Calculated properties

## K2TlCl3 (Immm)
PBEsol results
remark: without LO-TO splitting
highest optical phonon frequency at Γ: 142 cm^-1

## TaV3N4 (#35)
SevenNet-l3i5 (machine-learned potential) results
remark: without LO-TO splitting
highest optical phonon frequency at Γ: 674 cm^-1